Calculated properties

Task: estimate the r²SCAN+rVV10 result for ordered RbI$_{0.75}$Br$_{0.25}$ (R$\bar{3}$m).
Answer: density 4.18 g/cm^3, formation energy ΔE$_{cp}$ relative to the most competing phases 11 meV/atom and cohesive energy of the solid 2.91 eV atom⁻¹